Computed values

| Compound | Symmetry | Method | N(E) within ~0.2 eV of EF [states/eV per atom] |
|---|---|---|---|
| Hf-Ru-Pt compound Hf3Ru2Pt | No. 123 | WC | 0.569 |